Simulation summary

Crystal, Symmetry, Case, Theory, Remark, Result
Ta5VC3, P3m1, "neutral point defect v_Ta (site 1 of 5), 36-atom cell, chemical potentials of the pure elements", r2SCAN, -, formation energy 5.3 eV
Eu2PBr, R-3m, "(11-20) surface, 4.2 Å film", r2SCAN, -, largest spin moment on one atom 6.579 μB
BaScCuSe3, Cmcm, "point defect I_Se (4-fold site), 1 out of 18", r2SCAN, -, substitution energy 1.7 eV
Cs2Rb2K4PdPt3Te8, P1, -, HSE06, -, formation energy -1.0 eV/atom
IrPd2Te6, P-31m, "neutral point defect V_Te, 27 atoms per supercell", r2SCAN, -, density of states within about 0.4 eV of the Fermi level 0.417 states/eV per atom
Sr2PdZn, R3m, "(11-20) surface plane, 4.4 Å slab", r2SCAN, -, density of states within about 0.2 eV of the Fermi level 0.385 states/eV per atom
ordered Hf1.5Zr2.5C2SO, Pm, -, SevenNet-l3i5 (machine-learned potential), -, transverse speed of sound in a polycrystal 2.981 km/s; elastic Debye temperature 411.9 K
In7N3P3As, Cm, "Si substituting for In (site 1 of 7), 14.3% Si", r²SCAN+SOC, -, density of states within about 0.4 eV of the Fermi level 0.159 states/eV per atom
Hf5Ti2C7, C2/m, "Si substituting for C (site 2 of 4), 1 in 21", r2SCAN, -, substitution energy 3.6 eV
LiNb3O8, P1, "neutral point defect V_O (site 4 of 8), 36-atom cell, chemical potentials of the pure elements", PBEsol, doubtful: it relaxed to a cell whose proportions differ from the given one's by over 8%, formation energy 5.1 eV
Sr2SnO4, Cmce, "point defect Bi_Sn, 1 out of 4", r2SCAN, -, lattice constant a 5.807 Å; lattice constant b 12.60 Å; lattice constant c 5.907 Å; mean distance from the doped site to its 6 nearest neighbours 2.196 Å; change in volume per atom 3.822 %
CsLi2BiBr6, R-3, "point defect Pd_Li, 1 out of 6", HSE06, doubtful, calculated widest gap near the Fermi level 2.479 eV